{"formula": "La2AgMnSe5", "sg": "Cmcm", "xc": "r2SCAN meta-GGA", "magnetisation [T]": 0.22, "spin polarisation at Fermi level [%]": 56}
{"formula": "Fr2RbAlCl6", "sg": "Fm-3m", "xc": "r2SCAN+rVV10 shifted to the HSE06 gap", "refractive index at long wavelengths": 1.68, "electronic permittivity": 2.83, "refractive index at 589 nm": 1.70, "Abbe number": 51, "onset of direct absorption at 1 per μm [eV]": 6.45, "calculated onset above band gap [eV]": 0.39}
{"formula": "YAgGe", "sg": "P-62m", "xc": "r2SCAN meta-GGA", "volume [Å³/atom]": 20.7}
{"formula": "NaPbYBr6", "sg": "P-31c", "xc": "r2SCAN+rVV10 shifted to the HSE06 gap", "onset of direct absorption at 1 per μm [eV]": 4.44, "calculated onset above band gap [eV]": 0.27, "onset of direct absorption at 10 per μm [eV]": 4.58, "direct absorption at 589 nm [per μm]": 0.00, "efficiency of an ideal solar cell 0.5 μm thick by direct absorption [%]": 0.0}
{"formula": "RbKHgO", "sg": "Imm2", "xc": "r2SCAN+rVV10", "volume [Å³/atom]": 28.6}
{"formula": "RbK2H3", "sg": "P-3m1", "xc": "r2SCAN shifted to the HSE06 gap", "refractive index at long wavelengths": 1.59, "electronic permittivity": 2.53, "refractive index at 589 nm": 1.64, "birefringence at long wavelengths": 0.001, "birefringence at 589 nm": 0.001, "Abbe number": 18}
{"formula": "GdReH9", "sg": "P6_3/mmc", "xc": "r2SCAN meta-GGA", "nearest neighbours (Re–H) [Å]": 1.70, "nearest neighbours (Gd–H) [Å]": 2.39}
{"formula": "ScMgZn", "sg": "P63/mmc", "xc": "r2SCAN meta-GGA", "field gradient Vzz (Sc) [×10²¹ V/m²]": -0.58, "field gradient's asymmetry (Sc)": 0.00, "quadrupole coupling size (Sc) [MHz]": 3.11, "highest NQR line (Sc) [MHz]": 0.665, "field gradient Vzz (Mg) [×10²¹ V/m²]": 0.06, "field gradient's asymmetry (Mg)": 0.00}
{"formula": "Ca2AuAl", "sg": "P2_1/m", "xc": "r2SCAN meta-GGA", "colour CIELAB (L*)": 83, "colour CIELAB (a*)": 4, "colour CIELAB (b*)": 9, "colour CIELAB (C*)": 9}
{"formula": "Sr6CaSn3N2", "sg": "Cmmm", "xc": "r2SCAN meta-GGA", "interband ε2 (3 eV)": 13, "interband ε2 (5 eV)": 4.7}
{"formula": "Sc4AgP", "sg": "F-43m", "xc": "r2SCAN meta-GGA", "field gradient Vzz (Ag) [×10²¹ V/m²]": 0.75, "field gradient's asymmetry (Ag)": 0.00, "field gradient Vzz (P) [×10²¹ V/m²]": -4.10, "field gradient's asymmetry (P)": 0.00}
{"formula": "C13H3BBr6F2N2S", "sg": "P-1", "xc": "r2SCAN+rVV10", "hole mass (at 22° from the normal to the ac plane) [m_e]": 2.2, "hole mass (at 14° from [10−1]) [m_e]": 3.9, "hole mass (at 18° from [101]) [m_e]": 48}
{"formula": "V3Mo2Pd", "sg": "P4/mmm", "xc": "r2SCAN meta-GGA", "interband ε2 (0.5 eV)": 95, "interband ε2 (0.75 eV)": 77, "interband ε2 (1 eV)": 76, "interband ε2 (1.25 eV)": 67, "interband ε2 (1.5 eV)": 56, "interband ε2 (2 eV)": 29}
{"formula": "Cr3(PO4)2", "sg": "P-1", "xc": "HSE06 hybrid DFT", "sizes of the largest moments within atomic spheres (Cr) [μB]": 3.12}
{"formula": "NbPd3Se4", "sg": "P-43m", "xc": "r2SCAN+rVV10", "states at the Fermi level per eV per atom of its element (Pd 4d)": 1.31, "states at the Fermi level per eV per atom of its element (Nb 4d)": 0.82, "states at the Fermi level per eV per atom of its element (Se 4p)": 1.14}
{"formula": "La3Rh2IrSn3", "sg": "P-62m", "xc": "r2SCAN meta-GGA", "bulk modulus [GPa]": 103}
{"formula": "Rb6Si2OS6", "sg": "P2_1/c", "xc": "r2SCAN+rVV10", "nearest neighbours (Si–O) [Å]": 1.64, "nearest neighbours (Si–S) [Å]": 2.12, "nearest neighbours (Rb–S) [Å]": 3.22}
{"formula": "Mg4In3Ga2", "sg": "C2/m", "xc": "r2SCAN meta-GGA", "field gradient Vzz (Ga) [×10²¹ V/m²]": -1.21, "field gradient's asymmetry (Ga)": 0.88, "quadrupole coupling size (Ga) [MHz]": 5.02, "highest NQR line (Ga) [MHz]": 2.81}
{"formula": "Sn2Se3S", "sg": "Pm", "xc": "r2SCAN+rVV10", "mean Bader charge (Sn) [e]": 1.45, "mean Bader charge (Se) [e]": -0.68, "mean Bader charge (S) [e]": -0.85}
{"formula": "Sc3FeGa3Sn2", "sg": "P-62m", "xc": "r2SCAN meta-GGA", "bulk modulus [GPa]": 80}
{"formula": "Sn3Bi4", "sg": "P-43m", "xc": "r2SCAN with spin–orbit coupling", "r2SCAN gap with the coupling [eV]": 0.00}
{"formula": "La2ZnMnO6", "sg": "C2/m", "xc": "r2SCAN+U", "distance to the next valence band of its spin [eV]": 0.00}
{"formula": "Sr4GaBi4", "sg": "P4_2/nmc", "xc": "r2SCAN+rVV10", "bulk modulus [GPa]": 34}
{"formula": "Au8In3Ge2", "sg": "C2/m", "xc": "r2SCAN meta-GGA", "states at the Fermi level per eV per atom of its element (Au 5d)": 0.080, "states at the Fermi level per eV per atom of its element (In 5s)": 0.14, "states at the Fermi level per eV per atom of its element (In 5p)": 0.32, "states at the Fermi level per eV per atom of its element (Ge 4s)": 0.062, "states at the Fermi level per eV per atom of its element (Ge 4p)": 0.39}
{"formula": "La3Rh7Ir2", "sg": "R-3m", "xc": "r2SCAN meta-GGA", "mean Bader charge (La) [e]": 1.48, "mean Bader charge (Rh) [e]": -0.51, "mean Bader charge (Ir) [e]": -0.45}
{"formula": "Ba3As4", "sg": "Fdd2", "xc": "r2SCAN+rVV10", "gap slope with pressure [meV/GPa]": -25.0, "calculated gap slope with log volume [eV]": 0.93, "calculated least direct gap slope with log volume [eV]": 0.93, "hydrostatic bulk modulus [GPa]": 37.1}
{"formula": "NiMn5Cl12", "sg": "C2/m", "xc": "r2SCAN+U+rVV10", "mean spins with what they induce (Ni) [μB]": 2}
{"formula": "BaPaAs2", "sg": "R-3m", "xc": "HSE06 hybrid DFT", "sizes of the largest moments within atomic spheres (Pa) [μB]": 0.93}
{"formula": "LaRhCuGa2", "sg": "P4/nmm", "xc": "r2SCAN meta-GGA", "resistivity times mean free path along worst axis [×10⁻¹⁶ Ω m²]": 24.7}
{"formula": "MnRhBi3", "sg": "Cmmm", "xc": "r2SCAN+rVV10", "states at the Fermi level [per eV per atom]": 0.38}
{"formula": "Sc3Hf4ZrN8", "sg": "R-3m", "xc": "r2SCAN meta-GGA", "shear modulus [GPa]": 184, "Young's modulus [GPa]": 444, "Poisson ratio": 0.20, "density [g/cm³]": 9.45, "hydrostatic bulk modulus [GPa]": 251, "universal anisotropy index": 0.05}
{"formula": "Ir2ZnGa", "sg": "P4/mmm", "xc": "r2SCAN meta-GGA", "volume [Å³/atom]": 13.6}